K₄AuCl₃ (Pm-3m) by DFT-r2SCAN -> hole mass (harmonic mean over directions) 3.492 m_e
InAu₂AsS₄ (P1) by DFT-r2SCAN (remark: doubtful: this method may have relaxed the cell to another structure than the given one) -> mean electronic relative permittivity 6.598
TiAg₂ (P4/nmm) by DFT-PBEsol -> density of states within about 0.2 eV of the Fermi level 0.536 states/eV per atom, Drude plasma energy (mean over directions) 4.937 eV, Drude plasma energy (in the basal plane) 4.944 eV, Drude plasma energy (along c) 4.922 eV, resistivity times mean free path, ρλ (mean over directions) 12.21 10⁻¹⁶ Ω m², resistivity times mean free path, ρλ (in the basal plane) 13.70 10⁻¹⁶ Ω m²
HfTi₃Rh₄As₄ (P-43m) by DFT-HSE06 -> theoretical band gap 1.60 eV
LiAgS (Cmme) by SCAN -> energy of formation -0.84 eV per atom
TaV2W3C3 (P3m1), on the lattice of TaNb2W3C3 by AM05 -> density of states within about 0.2 eV of the Fermi level 0.446 states/eV per atom
MgCdZn2Te3Se (Cm) by DFT-r2SCAN -> mean distance from Te to its 4 nearest neighbours 2.728 Å, mean distance from Se to its 4 nearest neighbours 2.563 Å
InGa2Al3P6 (P3m1) by PET-OMAD-S (machine-learned potential) -> shear modulus (Hill average) 38.95 GPa, Young's modulus (Hill average) 100.1 GPa, elastic constant C11 132.6 GPa, elastic constant C12 56.22 GPa, elastic constant C13 40.69 GPa, elastic constant C33 158.7 GPa
YMnCoGe₂ (F222) by DFT-PBEsol -> density of states within about 0.4 eV of the Fermi level 0.828 states/eV per atom, spin polarisation near the Fermi level -26.58 %, highest zone-centre vibration of the computed cell 303.9 cm⁻¹, largest spin moment on one atom 2.234 μB
K₂BeGeCl₆ (R3) by AM05 -> energy of formation -1.42 eV per atom
Ba₃As₂Bi (P-62m) by vdW-DF3-opt1 -> volume 37.9 Å³ per atom
cobalt monoboride (Pnma) by DFT-PBEsol (remark: without LO-TO splitting) -> top optical phonon 721 cm⁻¹
AgSiSb (R3m) by DFT-PBEsol (remark: without LO-TO splitting) -> top optical phonon 408 cm⁻¹
InScCu₂ (Immm) by DFT-HSE06 -> density of states within about 0.4 eV of the Fermi level 0.275 states/eV per atom
Ca₂Pd₃Cu (R-3m) by DFT-HSE06 (remark: without LO-TO splitting) -> top optical phonon 234 cm⁻¹
Ba₂Ag₂SeTeF₂ (P4mm), +1.5% biaxial strain in the (100) plane by DFT-HSE06 -> volume 24.4 Å³ per atom